DFT results

Al₂CaBaO₅ [Cm] | r²SCAN (remark: doubtful: it includes the strain energy of another functional's geometry) | formation enthalpy: -3.19 eV atom⁻¹
ZrOI₂ [R3m] | rev-vdW-DF2 | formation enthalpy: -2.04 eV atom⁻¹
NiCuIr₄W₂ [P4/nmm] | GGA-PBEsol | formation enthalpy: -0.21 eV atom⁻¹
NiMnSi₄ [P4/mmm] | DFT-LDA (remark: doubtful: it includes the strain energy of another functional's geometry) | formation enthalpy: -0.36 eV atom⁻¹
AuAgPt₃ [P1] | PET-MAD-S 1.6 (machine-learned potential) | formation enthalpy: -0.02 eV atom⁻¹
Co4IrNiAl2 [Cmmm] | GGA-PBEsol | formation enthalpy: -0.26 eV atom⁻¹
Al₆InP₇ [R3m] | MACE-MPA-0 (machine-learned potential) | formation enthalpy: -0.56 eV atom⁻¹
As₄SeS₂ [R3̄m] | mBEEF (remark: doubtful: it includes the strain energy of another functional's geometry) | formation enthalpy: 0.01 eV atom⁻¹
Mg5CrNi2O8 [P4/mmm] | GGA-PBEsol | formation enthalpy: -2.05 eV atom⁻¹
MoNb₄Ta₄ [I4/mmm] | GGA-PBEsol | formation enthalpy: -0.05 eV atom⁻¹
MgBeZn3Se5 [Imm2] | PET-MAD-S 1.6 (machine-learned potential) | formation enthalpy: -0.98 eV atom⁻¹
AuKRbP [P2₁/m] | GGA-PBEsol | formation enthalpy: -0.46 eV atom⁻¹
NbBiBa₂O₆ [C2/m] | HSE (remark: doubtful: it includes the strain energy of another functional's geometry) | formation enthalpy: -2.56 eV atom⁻¹
Ti2Ta2Ru2Co3Ni3 [R3m] | HSE (remark: doubtful: it includes the strain energy of another functional's geometry) | formation enthalpy: 0.00 eV atom⁻¹
MgLi₂Cl₂Br₂ [Cmmm] | GGA-PBEsol | formation enthalpy: -1.79 eV atom⁻¹
ZnSiS [P3m1] | rev-vdW-DF2 | formation enthalpy: -0.06 eV atom⁻¹
CCl₂OS [P2₁/c] | vdW-DF2 | formation enthalpy: -0.60 eV atom⁻¹
Sc4PTeSeS [P2/m] | PET-OMAD-S (machine-learned potential) | formation enthalpy: -1.66 eV atom⁻¹
CS2 [P42/mnm] | optB88-vdW | formation enthalpy: 0.14 eV atom⁻¹
Fe3Pt2Ni3 [P-4m2] | SevenNet-l3i5 (machine-learned potential) | formation enthalpy: -0.14 eV atom⁻¹
Mg₂GeS₄ [P3̄m1] | GGA-PBEsol | formation enthalpy: -1.00 eV atom⁻¹
HgPbBaO₂Cl₂ [Cm] | GGA-PBEsol | formation enthalpy: -1.60 eV atom⁻¹
CaLiBi [P4/nmm] | GGA-PBEsol | formation enthalpy: -0.83 eV atom⁻¹
SnAu₂Sc [R3̄m] | GGA-PBEsol | formation enthalpy: -0.62 eV atom⁻¹
Sn2Si2CGe3 [Cmm2] | SCAN (remark: doubtful: it includes the strain energy of another functional's geometry) | formation enthalpy: 0.35 eV atom⁻¹
Al₄CuPtEu₂ [Amm2] | SevenNet-l3i5 (machine-learned potential) | formation enthalpy: -0.63 eV atom⁻¹
ZnCuAgSiS₄ [I4̄] | PET-OMAD-S+D3(BJ) (machine-learned potential) | formation enthalpy: -0.58 eV atom⁻¹
CuSiP₂ [I4̄2d] | GGA-PBEsol | formation enthalpy: -0.14 eV atom⁻¹
NiCo₂Fe₄Mn [I4/mmm] | HSE (remark: doubtful: it includes the strain energy of another functional's geometry) | formation enthalpy: -0.10 eV atom⁻¹
Mo3Se2Te4 [P-6m2] | rVV10 | formation enthalpy: -0.28 eV atom⁻¹
Al4PAsBiSb [Pm] | r²SCAN | formation enthalpy: -0.33 eV atom⁻¹
Sc4SSe5 [C2/m] | GGA-PBEsol | formation enthalpy: -1.68 eV atom⁻¹